First-principles data

## intergranular C in bcc Mo (Σ19 (116)[1-10] symmetric tilt boundary), interstitial, 1.63 solute atoms per nm²
r²SCAN results
minimum C–Mo separation: 2.13 Å
C solute Bader net charge: -1.53 e
GB expansion along the plane normal, referenced to the clean GB: 0.01 Å